At the r2SCAN+U level, K3Co(NO2)6 [Fm-3] shows a formation energy of -0.86 eV per atom. According to r2SCAN+rVV10, Fr₃Rb₂O₈ [C2/m] has a formation energy of -0.99 eV per atom. According to r2SCAN+rVV10, Rb3ErSc2Se6 [C2/m] has a formation energy of -1.92 eV per atom. According to r²SCAN, SnGa₂Ag [C2/c] has a formation energy of 0.12 eV per atom. According to r2SCAN+U, LiWMoO₁₁P₂ [Cm] has a formation energy of -2.34 eV per atom. According to r²SCAN, CoVAs [P6̄2m] has a formation energy of -0.42 eV per atom. At the r2SCAN+rVV10 level, FrCeAgS3 [Cmcm] shows a formation energy of -1.53 eV per atom. According to r²SCAN, Au₂SrBa [Amm2] has a formation energy of -0.79 eV per atom.